DFT results

trigonal Al2InSb3 [P3m1, #156], pressurized to 3 GPa
functional: HSE06@PBE
computed band gap: 1.5 eV

monoclinic HgCd2MgTe4 [Cm, #8], +2.4% strain applied along the [001] axis
functional: HSE06+D3(BJ)
computed band gap: 1.4 eV

monoclinic Al3Ga3N4As2 [Cm, #8]
functional: GGA-PBE
computed band gap: 0.0 eV

Pd2AgAu [Fm-3m]
functional: GGA-PBE
computed band gap: 0.0 eV